formula  symmetry  system  method  remark  result
amorphous In-Ga-Zn-O (In:Ga:Zn = 3:2:1)  -  O atom (neighbours Ga at 1.93 Å (which has 4 O), Ga at 1.99 Å (5 O), Zn at 2.06 Å (4 O), In at 2.29 Å (6 O); 2.32 Å from the defect) at an O vacancy with one H 6.8 Å away (charge +1; as H on metal; the missing O was bonded to 2 In, 1 Ga and 1 Zn; the metals nearest to the vacant site are Zn at 1.9 Å, In at 1.9 Å, Ga at 2.3 Å, In at 2.5 Å and In at 3.4 Å)  r2SCAN ΔSCF  not checked against measurements; a learned potential made the glass; includes a lasting rearrangement of the glass; without the cell's charged background, about 0.2 eV higher per unit of positive charge  O 1s XPS binding energy shift vs. the mean over O atoms in the defect-free film 0.81 eV
Au  No. 225  S on Au's site at the 1/2⟨110⟩ 60° dislocation, b = 1/2⟨110⟩, line direction ⟨110⟩, slip plane (111), defect spacing of 8.7 Å along the line  r2SCAN on PBEsol geometries  this method missed its lab check in other metals  defect–dislocation binding energy, positive for attraction 0.34 eV
otherwise clean (110)-oriented AlSb surface  -  reaction C2H5* → H* + C2H4(g) (β-hydride elimination; the group's β H atom goes to a surface Sb atom that is bonded to its site) at two bonded surface atoms (Al-C2H5 and bare Sb), periodic surface cell, 1.61 nm²  r2SCAN+rVV10  -  d(H-Sb) of the new bond, product 1.70 angstrom
bare Ir(111) substrate  -  ordered monolayer of the phosphonic acid C12H27O3P (R-PO(OH)2 → RPO3* + H2, R = dodecyl)  optB88-vdW on rev-vdW-DF2 geometries  this kind of calculation missed its lab check  coverage Γ of lowest E per molecule (tested at 3.93, 4.49 and 5.24) 4.49 molecules/nm²
Cu  No. 225  ordered alloy with Sb on 1 of 16 Cu sites, Cu$_{15}$Sb, no net charge, symmetry Im-3m, stretched along [110], other stresses zero  r²SCAN  -  volume change at 8.8% tensile strain 1.2 %; volume change at 10% tensile strain 1.1 %
GaAs (F-43m) with Mn on 3.12% of the Ga sites (6.9×10²⁰ cm⁻³)  -  periodic array of neutral dopants, at the undoped r2SCAN lattice, site symmetry -43m, no spin-orbit coupling  TASK on r2SCAN geometries  not checked against measurements  rigid-band E$_{V}$ − E$_{F}$ of the undoped host at the same hole density 0.236 eV; N(E$_{F}$) of the undoped host with rigid bands at the same hole concentration 4.6e+21 per eV per cm³
bond-switch-generated a-SiO$_{2}$ of normal density  -  reaction Si-O + HCl → Si-Cl + H-O of one molecule with one Si-O bond, attack on Si bonded to 4 O, cleaving one 1.63 Å bond to O that bridges 2 Si at 130°, site chosen for low product energy  transition-state theory on r2SCAN+rVV10  not checked against measurements; the glass is a bond-switching model; rough, as the saddle's unstable mode wasn't resolved; no tunnelling or back reaction  log10 of the attempt frequency in s⁻¹ at 900 °C, including the zero-point energy factor 11.8
hydroxylated monoclinic HfO2(-111), with 2.3 terminal OH and 2.3 bridging OH per nm²  -  band of the wag of H bonded to Hf and Si (mixed with the bend of OH bonded to two Hf; the lower in wavenumber of 2 such; one mode per cell) at the reacting site after the step O-H* + SiH3(NSi2H6) → O-SiH3* + disilazane, 1.3 nm² cell  rev-vdW-DF2  not checked against measurements; the product may have lower forms  IR intensity per cell with the field normal to the surface 0.7 km/mol
monoclinic O$_{2}$Zr  No. 14  Al–N defect pair (Al$_{Zr}$–N$_{O}$), charge +1, spin 1/2, on the O site with 3 Zr at a mean 2.09 Å, about C1 symmetry, nucleus: O with 1 N at 1.39 Å and 3 Zr at 2.16 to 2.37 Å, 1.39 Å from the atom with the most spin  DD-PBE0 on HSE06 geometries  this charge is never the stable one  isotropic ¹⁷O HFCC -12.0 MHz; ¹⁷O dipolar hyperfine coupling T (A∥ = a$_{iso}$ + 2T) -25.0 MHz; ¹⁷O quadrupole coupling constant -10.6 MHz; atomic spin population (Voronoi partitioning) 0.135 electrons
2H-WSe$_{2}$ (space group P63/mmc) with Si replacing 2.08% of the Se atoms (6.7×10²⁰ cm⁻³)  -  bulk layered host at its undoped r2SCAN+rVV10 lattice constants, regularly spaced neutral dopants, without spin-orbit effects  HSE06 on r2SCAN+rVV10 geometries  not checked against measurements  shift caused by doping in the lowest of the levels split from the top of the valence band -0.066 eV; share of the valence-band-edge spectral weight in the lowest split level 90 %; shift of the second-lowest VBM sublevel (doped − undoped) 1.166 eV; spectral weight (SW) of the second lowest of the levels split from the top of the valence band 8 %
Hf_i in amorphous Ti$_{42}$Si$_{8}$N$_{50}$  -  geometry-optimized from the largest cavities, site average  r²SCAN  this method missed its lab check; a learned potential made the glass; some hops end in hardly any well; single hops understate the barrier to diffusion  lowest single-hop migration barrier 1.85 eV; solution energy at the saddle point of the lowest-barrier hop, relative to bulk Hf 0.22 eV
wurtzite AlN  P63mc  Ni on Al's site, charge -1, 2 unpaired electrons, no free-carrier scattering, 1e20 defects/cm³, 300 K, relaxation-time approximation  HSE06 (partly with r2SCAN force constants) + T-matrix and Boltzmann transport  the same calculation in r2SCAN missed its lab check on dopants that give free carriers; the defect's scattering is probably a little low; leaves out scattering by the defect's spin or reorientation; from a small supercell, whose images affect the defect strongly; the force constants are rough  vibrational frequency below which modes carry 50% of the phonon heat flux 6.4 THz; cutoff phonon mean free path for 50% accumulation of κ$_{lat}$ 58 nm
beta-Ga$_{2}$O$_{3}$ (010) (clean surface)  -  surface Ga atom (bonded to 4 O; 0.3 Å below the adsorbate-free surface's top heavy atom) beside intact adsorbed hexafluoroacetylacetone (enol), coverage = 0.73/nm2  HSE06 ΔSCF on r2SCAN+rVV10 geometries  its lab check passed, but had no case like this; the surface is metastable, as it has a lower form; at best metastable, as a reacted form is lower; a bond of the surface opens  Ga 2p3/2 BE shift from the substrate signal 0.45 eV
amorphous Ga-Zn-O with Ga:Zn = 2:1  -  Zn atom (with a share of the trapped electrons; neighbours O at 1.98, 1.99 and 2.14 Å; nearest metal Ga at 2.44 Å; 3.31 Å from the defect) at interstitial H (charge -1; as a hydroxyl; nearest metals Ga at 2.4 Å, Zn at 2.7 Å, Ga at 2.7 Å, Ga at 3.0 Å and Zn at 3.1 Å)  LAK on r2SCAN geometries  such values missed their lab check; a learned potential made the glass; metals trap two of the electrons  C_Q (e²qQ/h) of ⁶⁷Zn 20.3 MHz; η$_{Q}$ 0.34
Ge  -  Ga–In defect pair (Ga$_{Ge}$–In$_{Ge}$), spin state with total moment 1 μB for defect charge -1 and 0 μB for defect charge -2  DD-r2SCAN  the pair isn't bound at some charges  total mass-weighted distortion ΔQ (-1/-2) 2.00 amu^½ Å; ΔR$_{max}$ between charge states -1 and -2 0.08 angstrom
a-Si$_{3}$N$_{4}$ terminated by F (4.3 nm⁻²) and NH (4.3 nm⁻²)  -  C atom (bonded to 3 H and O) of intact adsorbed MeOH, coverage = 0.86/nm2  r2SCAN+rVV10  one small patch, and a learned potential made the glass; the surface is metastable, as it has a lower form  r(C-H) 1.09 angstrom; r(C-O) 1.44 angstrom; height z (z = 0 at the top heavy atom of the adsorbate-free surface) 1.2 angstrom
lone Ag ad-atom on Rh(111)  -  -  transition-state theory on r2SCAN+rVV10 with PBEsol's prefactor  this method missed its lab check on barriers; the slab's magnetism may be an artefact  single-path hopping rate in the most favorable direction at 25 °C 4.5e+10 s⁻¹
GaN(10$\bar{1}$0) with one NH$_{2}$ on each surface Ga atom and one H on each surface N atom  -  O atom (in O2; bonded to O) of reacted O3 (split into H2NO (with NH2 from the slab, with no bond to the surface) and O2 (on Ga)), coverage = 1.01/nm2  HSE06 ΔSCF on r2SCAN+rVV10 geometries  not checked against measurements; other products may be lower; less sure, as electrons probably drifted into a level that the hole pulls down  core-level O 1s binding-energy shift relative to O bonded to 2 O in gaseous O$_{3}$ -11.17 eV
otherwise H-passivated C(110) diamond surface  -  reaction H(g) + CH3* → CH4(g) (abstraction by a radical) at a surface C atom, H on an adjacent C, 1.07 nm² surface cell  transition-state theory on ωB97M-V//r2SCAN+rVV10 with a CCSD(T) cluster correction  r2SCAN+rVV10 missed its lab check on barriers  log10(rate/s⁻¹) per free site from the gas at 1 Torr, 700 °C -0.4; log10(rate/s⁻¹) per free site from the gas at 1 Torr, 900 °C 0.6; log10(rate/s⁻¹) per free site from the gas at 1 Torr, 1100 °C 1.3
amorphous Ga-Zn-O with Ga:Zn = 1:5  -  Zn atom (bonded to 4 O at 1.93 to 2.15 Å), pristine structure from quench run 5  r²SCAN  such values missed their lab check; a learned potential made the glass  C_Q (e²qQ/h) of ⁶⁷Zn 24.7 MHz; η$_{Q}$ 0.51
hydroxylated (111) surface of bixbyite-type Y$_{2}$O$_{3}$ with a bridging OH coverage of 3.1 nm⁻²  -  Hf atom (in Cl3Hf; bonded to 3 Cl, and to 3 O of the surface) of reacted HfCl4 (split into Cl3Hf (on O and Y) and Cl (on Y)), coverage = 0.52/nm2  r2SCAN ΔSCF on r2SCAN+rVV10 geometries  not checked against measurements; other products may be lower; less sure for a transition metal in a compound  Hf 4f7/2 chemical shift referenced to the hafnium atom bonded to 4 Cl in the free HfCl$_{4}$ molecule -4.03 eV; initial-state contribution to the hafnium 4f7/2 chemical shift from hafnium with 4 bonded chlorine neighbours in HfCl$_{4}$ vapour -2.90 eV; Hf 4f7/2 core-level shift minus its initial-state part, relative to Hf bonded to 4 Cl in gas-phase HfCl$_{4}$ -1.13 eV
Ga_i in amorphous Y$_{2}$O$_{3}$  -  charge state q = +1, electron chemical potential at midgap, average over the cells' most stable sites  HSE06 on r2SCAN geometries  not checked against measurements; a learned potential made the glass; the glass settled further in some cells  solution energy relative to an isolated Ga atom -2.68 eV
alpha-Al$_{2}$O$_{3}$  No. 167  C–vacancy defect pair (C$_{O}$–V$_{O}$), total magnetic moment 0 μB for q = +2 and 1 μB for q = +1, metastable configuration at q = +2  DD-r2SCAN  -  charge-state transition level (+/2+) referenced to the VBM 3.48 eV; charge-state transition level (+/2+) under the CBM 6.67 eV
O$_{4}$SiZr  No. 141  substitutional Mn on the Si site (Mn$_{Si}$), using elemental reference phases for the atomic chemical potentials  rev-vdW-DF2 with HSE06 band edges  not checked against measurements  midgap formation energy 4.50 eV; most stable charge state with the Fermi level at midgap 0.00 e
ZnO(10$\bar{1}$0) (wurtzite), hydroxylated, with 3.0 terminal OH/nm², 3.0 bridging OH/nm² and 3.0 H$_{2}$O/nm²  -  Al atom (in AlCl2; bonded to 2 Cl, and to 2 O of the surface) of the adsorbed product of the step O-H* + AlCl3 → O-AlCl2* + HCl, coverage = 0.75/nm2  r2SCAN ΔSCF on r2SCAN+rVV10 geometries  not checked against measurements; the product may have lower forms  Al 2p3/2 chemical shift referenced to the aluminum atom bonded to 3 Cl in the free AlCl$_{3}$ molecule -3.42 eV; initial-state contribution to the aluminum 2p3/2 chemical shift from aluminum with 3 bonded chlorine neighbours in AlCl$_{3}$ vapour -2.22 eV; Al 2p3/2 core-level shift minus its initial-state part, relative to Al bonded to 3 Cl in gas-phase AlCl$_{3}$ -1.20 eV
interstitial H near the interface of pseudomorphic Al0.5Ga0.5N on GaN(0001)  -  2.7 Å into the GaN from interface 1, the Ga face, (0001), of GaN against Al0.5Ga0.5N, bonded to 1 N at charge +1, bonded to 3 Ga at charge -1  HISS  one site in one model; a metastable level in HSE06; its depth differs with its charge; the same calculation in HSE06 missed its lab check  0/-1 trap level above the GaN valence band edge 2.41 eV
amorphous Ga-Zn oxide (Ga:Zn = 1:2)  -  O atom (bonded to 2 Ga and 1 Zn at 1.84 to 1.98 Å), defect-free, quenched sample 7  r²SCAN  such values missed their lab check; a learned potential made the glass  ¹⁷O quadrupolar coupling constant C_Q 4.68 MHz; η$_{Q}$ 0.42
OsSi  Pm-3m  free-standing 1.52 nm diameter [100] nanowire, 42 atoms per repeat, as Os21Si21  r²SCAN  not checked against measurements  energy per atom relative to the bulk crystal at 0 K 0.536 eV per atom; surface excess energy based on nominal area at 0 K 2.57 J/m^2
amorphous In-Zn-O with In:Zn = 1:3  -  O atom (bonded to 4 Zn; 3.01 Å from the defect) at interstitial H (charge -1; as H on metal; nearest metals Zn at 1.6 Å, Zn at 1.9 Å, In at 2.2 Å, Zn at 3.0 Å and Zn at 3.1 Å)  LAK on r2SCAN geometries  such values missed their lab check; a learned potential made the glass; usually not the lowest form at this charge  ¹⁷O quadrupolar coupling constant C_Q -1.79 MHz
bare TiSi$_{2}$ (001) substrate (C54 phase)  -  surface Ti atom (bonded to 8 Si, and to Cl and Si of the adsorbate; level with the adsorbate-free surface's top heavy atom; one of 2 alike) beside intact adsorbed SiCl2, coverage = 0.64/nm2  PBEsol ΔSCF on r2SCAN+rVV10 geometries  its lab check passed, but had no case like this; the thin slab distorts; the surface is metastable, as it has a lower form; its calibration, in a metal, may not carry over; at best metastable, as a reacted form is lower  Ti 2p3/2 binding energy (referenced to the Fermi level, calibrated to one measured line) 453.82 eV
NbC  Fm-3m  interstitial N, most stable site, N taken from N2 gas  r2SCAN+rVV10 on rescaled r2SCAN geometries  not checked against measurements; the defect's cell may have distorted, which slightly raises its energy  E$_{sol}$ (no ZPE) 3.56 eV; ZPE-corrected solution energy (ZPE from r2SCAN) 3.62 eV
SiO$_{2}$ on (1$\bar{1}$00) 4H-SiC  -  interstitial C (charge 0; 1.1 Å into the amorphous SiO2 from the interface; nearest its centre are C at 0.0 Å, O at 1.3 Å and O at 1.3 Å) in a stack  PBEsol on HSE06 geometries  atoms' shifts narrowly missed their lab check; one small model of the interface  initial-state O 1s XPS shift produced by the defect at a single atomic site 3.4 Å from its center 0.12 eV; initial-state Si 2p XPS shift produced by the defect at a single atomic site 3.4 Å from its center 0.29 eV; initial-state Si 2p XPS shift produced by the defect at a single atomic site 3.5 Å from its center -0.22 eV; initial-state O 1s XPS shift produced by the defect at a single atomic site 3.6 Å from its center 0.20 eV